First-principles data

electron-impact fragmentation of V(SH)3 gas into the positive ion V(SH)2⁺ and the negative ion SH⁻ by PBE0-D3(BJ)//ωB97X-D3(BJ) (remark: not checked against measurements) -> thermodynamic energy threshold E_thr at 0 K 8.67 eV
the gas-phase dissociative electron attachment e⁻ + SnHCl2 → SnHCl + Cl⁻ by CCSD(T)//ωB97X-D3(BJ) (remark: not checked against measurements) -> thermodynamic energy threshold E_thr at 0 K -1.15 eV
gas-phase ion-pair formation e⁻ + ZrF4(OMe2) → ZrF3(OMe2)⁺ + F⁻ + e⁻ by r²SCAN-D4//ωB97X-D3(BJ) (remark: not checked against measurements) -> thermodynamic energy threshold E_thr at 0 K 9.21 eV
gas-phase dissociative ionization e⁻ + Se(iPr)Cl → SeCl + iPr⁺ + 2 e⁻ by r²SCAN-D4//ωB97X-D3(BJ) (remark: not checked against measurements) -> thermodynamic energy threshold E_thr at 0 K 9.74 eV